DFT results

LaAu₂AgGa₂ in P3̄m1 was studied in r2SCAN meta-GGA, where its density equals 10.50 g/cm³, its average nearest-neighbour interatomic distance equals 2.758 angstrom, its cell parameter a equals 4.465 angstrom, its c equals 7.143 angstrom and its mean bond length between the La site and its 14 nearest neighbours equals 3.382 angstrom. Within HSE06 hybrid DFT, ScRhZn2 in I4/mmm is found to have a density of states within about 0.2 eV of the Fermi energy of 0.247 states/eV per atom and an average band velocity magnitude at EF of 8.672 10⁵ m/s. RuCu₂Al in Pmmm was studied in r²SCAN+SOC, where its heat of formation equals -0.25 eV/atom. Within HSE06 hybrid DFT, ZrHf3Al2C2 in P3m1 is found to have a theoretical energy gap of 0.00 eV.